Calculated properties

CaFeB4 [Pbam] | r²SCAN | average Bader volume of Ca: 10.5 Å³ | average Bader volume of Fe: 9.8 Å³ | average Bader volume of B: 9.0 Å³
Pd2PtGa2 [Cmc21] | r²SCAN | average Bader volume of Pd: 16.3 Å³ | average Bader volume of Pt: 19.1 Å³ | average Bader volume of Ga: 11.8 Å³
HgZnS4C4N4 [I-4, tetragonal] | r²SCAN | average Bader volume of Hg: 24.1 Å³ | average Bader volume of Zn: 11.2 Å³ | average Bader volume of C: 11.5 Å³ | average Bader volume of N: 20.5 Å³ | average Bader volume of S: 29.6 Å³
Ga2Ag8Cu [C2/m, monoclinic] | r²SCAN | average Bader volume of Cu: 13.5 Å³ | average Bader volume of Ag: 17.2 Å³ | average Bader volume of Ga: 15.3 Å³
Ga9Pd2Sr3 [Immm, orthorhombic] | r²SCAN | average Bader volume of Sr: 18.1 Å³ | average Bader volume of Pd: 21.9 Å³ | average Bader volume of Ga: 20.4 Å³
C4H8I2N4Zn [P2_1/c, monoclinic] | r²SCAN+rVV10 | average Bader volume of Zn: 13.1 Å³ | average Bader volume of C: 8.6 Å³ | average Bader volume of N: 12.9 Å³ | average Bader volume of H: 6.1 Å³ | average Bader volume of I: 54.0 Å³
Ga3ZnSr3 [C2/m, monoclinic] | r²SCAN | average Bader volume of Sr: 22.1 Å³ | average Bader volume of Zn: 24.5 Å³ | average Bader volume of Ga: 34.4 Å³
AgBSe2 [C2/c] | r²SCAN+rVV10 | average Bader volume of Ag: 20.2 Å³ | average Bader volume of B: 6.8 Å³ | average Bader volume of Se: 25.8 Å³